DFT results

When YbSbO4 in I4_1/amd is calculated with HSE06 (remark: 4f levels left out), the calculated smallest direct gap is 4.262 eV, the shear modulus (Hill average) is 54.46 GPa, the Young's modulus (Hill average) is 145.1 GPa, the elastic constant C11 is 241.6 GPa, the elastic constant C12 is 65.07 GPa and the elastic constant C13 is 98.92 GPa.